Formula	System	Functional	Remark	Result
m-HfO₂	defect pair of the hydrogen interstitial and barium incorporated on the hafnium sublattice (Hᵢ–Ba_Hf), charge 0, spin 1/2, about C1 symmetry, nucleus: Hf with 8 O at 2.04 to 2.88 Å, 2.15 Å from the atom with the most spin	PBEsol on HSE06 geometries	this charge is never the stable one	spin-up minus spin-down electron count in the atom's Voronoi cell -0.005 electrons
4H-SiC	aluminum incorporated on the silicon sublattice (Al_Si), 4H polytype, charge 0, spin 1/2, on the hexagonal site of Si, about C1 symmetry, nucleus: C with 4 Si at 1.89 to 1.90 Å, 6.25 Å from the atom with the most spin	HSE06	the cell is far too small for this state; sensitive to the k-mesh	spin-up minus spin-down electron count in the atom's Voronoi cell 0.049 electrons; s-projected spin magnetization within the atom's PAW sphere 0.002 electrons; p-orbital spin population in the atom's PAW sphere 0.031 electrons